Computed values

* amorphous InGaZnO4, O atom (bonded to 1 Ga and 3 Zn at 1.82 to 2.16 Å), defect-free, quenched sample 5: r²SCAN (remark: such values missed their lab check; a learned potential made the glass) quadrupole coupling C_Q of ¹⁷O -2.36 MHz, field-gradient asymmetry η 0.60